Computed values

According to r²SCAN+rVV10, C₁₈H₁₅Br₂NO₂ (Pc) has a computed band gap of 2.37 eV.

At the DFT-HSE06 level, CuMnSe₂TeTl (P2₁/m) shows a computed band gap of 0.00 eV.

According to DFT-r2SCAN, AuPd₂Ta (Pmmm) has a computed band gap of 0.00 eV.

At the DFT-HSE06 level, Br₂FKMn (P4/mmm) shows a computed band gap of 5.05 eV.

At the DFT-HSE06 level, Bi₂CrO₆Pa (P1) shows a computed band gap of 2.07 eV.

According to DFT-r2SCAN, Ba2Au5Zn5 (Pmmm) has a computed band gap of 0.00 eV.

At the DFT-HSE06 level, Al₂Ba₃N₄ (Pnna) shows a computed band gap of 2.59 eV.

According to DFT-HSE06, FeGeSi30 (P1) has a computed band gap of 1.22 eV.

At the DFT-r2SCAN level, Sc3Mg2Ru (Cmmm) shows a computed band gap of 0.00 eV.

According to DFT-HSE06, AgCs₂F₁₂Sc₃ (R3̄m) has a computed band gap of 5.52 eV.

At the DFT-r2SCAN level, Pt2NiGa (P4/mmm) shows a computed band gap of 0.00 eV.

According to DFT-HSE06, AsErSe (Pnma) (remark: 4f levels left out) has a computed band gap of 0.00 eV.

According to DFT-HSE06, NbO₆ScYb₂ (Fm3̄m) has a computed band gap of 1.93 eV.

At the DFT-HSE06 level, Ag₃NaS₂ (Fd3̄m) shows a computed band gap of 1.95 eV.

According to DFT-r2SCAN, FO₃TiY (C2/m) has a computed band gap of 3.97 eV.

According to DFT-HSE06, EuPt2As2 (P4/nmm) has a computed band gap of 0.00 eV.

According to DFT-HSE06, Li4ZnReO6 (C2) has a computed band gap of 1.62 eV.

According to DFT-HSE06, CdF₆K₃ (P2₁/c) has a computed band gap of 0.55 eV.

According to DFT-r2SCAN, Au₁₂Ca₂Pd₅ (R3̄m) has a computed band gap of 0.00 eV.

According to DFT-HSE06, As₄Ba₂Ga₂Sr (C2/m) has a computed band gap of 0.43 eV.

According to DFT-HSE06, Al2(SeO3)3 (P63/m) has a computed band gap of 6.37 eV.

At the DFT-HSE06 level, Mn₂Na₂Se₆Ta (C2/m) shows a computed band gap of 0.00 eV.

At the DFT-HSE06 level, ErMo₂O₈Tl (P3̄m1) (remark: 4f levels left out) shows a computed band gap of 5.06 eV.

According to DFT-r2SCAN, AgMg₂Sc₂ (I4/mmm) has a computed band gap of 0.00 eV.

At the DFT-HSE06 level, BiCaO₅V (P2₁/c) shows a computed band gap of 4.51 eV.

According to DFT-HSE06, CaClO₂Sb (Cmcm) has a computed band gap of 4.38 eV.

According to DFT-HSE06, weberite-type Ag₂CrF₇Mg has a computed band gap of 3.96 eV.

At the DFT-r2SCAN level, La4Mg3Sn (R-3m) shows a computed band gap of 0.00 eV.

According to DFT-HSE06, La2Au4ZnSi3 (P-4m2) has a computed band gap of 0.00 eV.

According to DFT-r2SCAN, CoIrNbRh (Pmmm) has a computed band gap of 0.00 eV.

According to DFT-r2SCAN, Hf2MnFeIr2Al2 (P-4m2) has a computed band gap of 0.00 eV.

At the DFT-HSE06 level, Ta3CS3 (P21/m) shows a computed band gap of 0.00 eV.